formula  space group  system  functional  result
BaSrCa₂Ge₂  Pmn2₁  -  DFT-PBEsol  elastic Debye temperature 240.8 K
CsNaSe  P4/nmm  -  DFT-PBEsol  mean electronic relative permittivity 4.237; long-wavelength refractive index (mean over directions) 2.058; birefringence (extraordinary less ordinary index) -0.007
MgTlO₆I  P312  8 GPa  MACE-MPA-0 (machine-learned potential)  volume 12.0 Å³/atom
LaAuSO₂  P2₁  -  SevenNet-l3i5+D3(BJ) (machine-learned potential)  volume 19.9 Å³/atom
HfTiInAl  P4mm  -  DFT-PBEsol  volume 18.3 Å³/atom
TaNbAsN  Pc  -  DFT-PBEsol  lowest optical phonon at the zone centre (negative if imaginary) 117.1 cm⁻¹
LaYSn₂  P4/mmm  -  DFT-PBEsol  calculated band gap 0.00 eV
BeZnTeSe  Pmc2₁  -  MN12-L  mean electron mass 0.31 m_e
CsRbLi₂S₂  P4mm  -  vdW-DF-cx  calculated band gap 2.94 eV
Cs₂K₂Mg₄Bi₃Sb  I4mm  -  DFT (r2SCAN)  volume 36.5 Å³/atom
YTiCu  P4/nmm  -  DFT-PBEsol  shear modulus (Hill average) 33.49 GPa; Young's modulus (Hill average) 88.96 GPa; elastic constant C11 121.5 GPa; elastic constant C12 55.85 GPa; elastic constant C13 72.80 GPa; elastic constant C33 137.9 GPa
Li2IBr  I-42d  -  DFT-PBEsol  volume 27.9 Å³/atom
WSSe  P6̄m2  [11̄00], [0001] shear strain component = +2.4%  r2SCAN+D3(BJ)  energy relative to the unstrained cell 0.585 meV/atom; shear stress 0.398 GPa
Fe₂Co₃Sn  P3̄m1  lattice fixed to that of Fe₂Co₃Ge  rSCAN  net moment 1.79 μB/atom
LaYGa₂Zn₂  P3̄m1  -  PET-OMat-S (machine-learned potential)  shear modulus (Hill average) 46.83 GPa; Young's modulus (Hill average) 113.8 GPa; elastic constant C11 146.1 GPa; elastic constant C12 33.26 GPa; elastic constant C13 40.10 GPa; elastic constant C33 91.79 GPa
CsKCa₂Sb₂  P4mm  -  DFT-PBEsol  highest zone-centre vibration of the computed cell 223.0 cm⁻¹